Calculated properties

With HSEsol, we obtain for Pd7Sb [Fm-3m] (remark: without LO-TO splitting) a top zone-centre optical mode of 234 cm-1.

With r²SCAN, we obtain for Cd2Ag2Cs2Te3Se [C2] a static dielectric constant of 12.6.

Calculations on PdPtAgTa [I-4m2] with PBEsol yield a C13 of 192.9 GPa, a C33 of 309.1 GPa, a C44 of 105.4 GPa, a polarization-averaged intraband plasma energy of 3.844 eV, a free-carrier plasma energy in the ab plane of 4.463 eV and a c-axis Drude plasma frequency of 2.119 eV.

With PBEsol, we obtain for InCuAuPd [F222] a volume per atom of 15.7 Å³/atom.

Calculations on BiSn6Au3Sb2 [C2/m] (under uniaxial strain of +1.5% in the [001] direction, other dimensions fixed) with PET-OMat-S (machine-learned potential) yield a minimum optical phonon frequency ω_min at the Γ point (imaginary modes negative) of 44.48 cm-1.

With r²SCAN, we obtain for MgZnCd2S2Se2 [Pm] a formation energy per atom of -0.98 eV/atom.

Calculations on YNiGe2 [Amm2] with PBEsol yield a formation energy per atom of -0.41 eV/atom.

Calculations on Ag2InAlTe4 [I-4] with PBEsol yield a direction-averaged hole mass m_h (harmonic mean) of 0.180 mₑ, a Voigt–Reuss–Hill shear modulus of 15.88 GPa, a modulus of elasticity (Hill average) of 42.83 GPa, a C11 of 60.98 GPa and a C12 of 40.33 GPa.

Calculations on Co2RuNb [P4/mmm] with PBEsol yield a crystallographic density D_x of 10.35 g/cc, a nearest-neighbor distance averaged over all atoms of 2.603 Å, a unit cell dimension a of 3.691 Å, a unit cell dimension c of 3.671 Å and a mean Nb-site bond distance (CN = 12) of 2.605 Å.

Calculations on CoMn8 [I4/mmm] with LDA (remark: not the ground state; doubtful) yield a density of states within about 0.2 eV of the Fermi energy of 1.596 states/eV per atom.

With PET-OMAD-S+D3(BJ) (machine-learned potential), we obtain for AuSeCl [P-1] a volume per atom of 24.0 Å³/atom.

Calculations on Ag2SiS2Te [Imm2] with HSE06 yield a computed VBM–CBM gap of 1.69 eV.

Calculations on Al3GaYN5 [Imm2] ((100) in-plane biaxial strain of +1.5%) with SevenNet-l3i5 (machine-learned potential) yield a volume per atom of 12.5 Å³/atom.

Calculations on NaMnSe2 [I-4m2] with SCAN+rVV10 yield a total magnetic moment per atom of 1.00 μB per atom.

With PBEsol, we obtain for AuAg3C4N4S4 [Pm] a mean nearest-neighbour (NN) separation for silver of 2.129 Å and a mean nearest-neighbour (NN) separation for gold of 2.049 Å.

With MACE-MPA-0 (machine-learned potential), we obtain for Cu4CaBaSi4 [Cmmm] a formation energy per atom of -0.31 eV/atom.